{"formula": "VCaRbO4", "sg": "P21/m, monoclinic", "xc": "r2SCAN meta-GGA", "crystal density [g/cc]": 3.26, "energy above the lowest-energy combination of other phases [meV/atom]": 12, "cohesive energy (E_coh) [eV/atom]": 5.49}
{"formula": "Cr2AlLa2N5", "sg": "Cmmm, orthorhombic", "xc": "r2SCAN meta-GGA", "crystal density [g/cc]": 5.69, "energy above the lowest-energy combination of other phases [meV/atom]": 339, "cohesive energy (E_coh) [eV/atom]": 5.19, "density of states at the Fermi level [per eV per atom]": 0.12}
{"formula": "Zn5La4P", "sg": "Cmcm, orthorhombic", "xc": "r2SCAN meta-GGA", "crystal density [g/cc]": 5.95, "energy above the lowest-energy combination of other phases [meV/atom]": 63, "cohesive energy (E_coh) [eV/atom]": 3.26, "density of states at the Fermi level [per eV per atom]": 0.86}
{"formula": "CuGe3", "sg": "P-3m1", "xc": "r2SCAN meta-GGA", "crystal density [g/cc]": 5.87, "energy above the lowest-energy combination of other phases [meV/atom]": 72, "cohesive energy (E_coh) [eV/atom]": 3.81, "density of states at the Fermi level [per eV per atom]": 0.11}